Calculated properties

* WAs2 in #36: PBEsol density of states within about 0.2 eV of the Fermi energy 0.211 states/eV per atom
* NiSi in Pmmn, (110) surface, 8.8 Å film: WC density of states within about 0.2 eV of the Fermi energy 0.245 states/eV per atom
* Ta5Mo4 in I4/mmm, (110) surface, 13.6 Å film: r²SCAN+SOC density of states within about 0.2 eV of the Fermi energy 0.773 states/eV per atom
* IrCo2NiGa4 in R-3m, (10-10) surface, 5.9 Å film: r2SCAN density of states within about 0.2 eV of the Fermi energy 0.443 states/eV per atom, spin polarisation in the vicinity of the Fermi level 2.03 %, largest local spin magnetic moment μ_spin 1.827 μ_B
* Ru2RhAl3 in #164, (10-10) facet, 18.2 Å film: LDA density of states within about 0.2 eV of the Fermi energy 0.634 states/eV per atom
* Zr2NbSe6 in #12, two-dimensional structure, 2 layers: BEEF-vdW density of states within about 0.2 eV of the Fermi energy 0.391 states/eV per atom
* Pd4Si in P4/nbm, (101) surface, 9.1 Å film: r2SCAN density of states within about 0.2 eV of the Fermi energy 0.392 states/eV per atom
* MoPd5 in P-62m, (10-10) surface, 4.1 Å film: PBEsol density of states within about 0.2 eV of the Fermi energy 1.663 states/eV per atom
* PdCo2NiGe2 in P3m1, (11-20) surface, 8.0 Å film: HISS density of states within about 0.2 eV of the Fermi energy 0.222 states/eV per atom, spin polarisation in the vicinity of the Fermi level 11.35 %, largest local spin magnetic moment μ_spin 1.942 μ_B
* Ba3Pd7In2 in C2/m, (100) surface, 14.0 Å film: AM05 density of states within about 0.2 eV of the Fermi energy 0.488 states/eV per atom
* Co2AgSn4 in #166: HSE06 density of states within about 0.2 eV of the Fermi energy 0.386 states/eV per atom
* Ti2Pt3Zn2 in R-3m: OFR2 density of states within about 0.2 eV of the Fermi energy 0.526 states/eV per atom
* VCu2 in #191, (10-10) facet, 14.3 Å film: WC density of states within about 0.2 eV of the Fermi energy 0.816 states/eV per atom
* Ta2Ru3 in #139: PBEsol density of states within about 0.2 eV of the Fermi energy 0.729 states/eV per atom
* Hf5Zn3 in P4/mmm, (110) surface, 4.5 Å film: HSE06 density of states within about 0.2 eV of the Fermi energy 0.756 states/eV per atom
* Ti4Mo3 in #166, (10-11) facet, 11.3 Å film: r2SCAN density of states within about 0.2 eV of the Fermi energy 1.391 states/eV per atom
* BaPdGa in #198, (001) facet, 10.2 Å film: PBEsol density of states within about 0.2 eV of the Fermi energy 0.627 states/eV per atom
* AuAg3 in #63: r2SCAN density of states within about 0.2 eV of the Fermi energy 0.284 states/eV per atom
* InGa3N2Sb2 in Cm: PBEsol density of states within about 0.2 eV of the Fermi energy 0.150 states/eV per atom, modulus of rigidity (Hill average) 33.09 GPa, E_Hill 87.29 GPa, polycrystalline Poisson's ratio ν (Hill average) 0.319, isotropic aggregate VP 4.437 km s⁻¹, aggregate shear-wave velocity VS 2.287 km s⁻¹
* Cu3Ge in #194: HSE12s density of states within about 0.2 eV of the Fermi energy 0.210 states/eV per atom
* ScNi2Sb in #194, (10-10) facet, 10.9 Å film: r2SCAN density of states within about 0.2 eV of the Fermi energy 0.634 states/eV per atom
* CaAu2GaAl in #129, (100) facet, 6.5 Å film: r²SCAN+SOC (remark: doubtful) density of states within about 0.2 eV of the Fermi energy 0.422 states/eV per atom
* BaLaAu4 in #191, (11-20) facet, 7.1 Å film: HSE06 (remark: doubtful) density of states within about 0.2 eV of the Fermi energy 0.362 states/eV per atom
* MgPtIn in #216: r²SCAN+SOC density of states within about 0.2 eV of the Fermi energy 0.434 states/eV per atom, ⟨vF⟩ 8.939 10⁵ m/s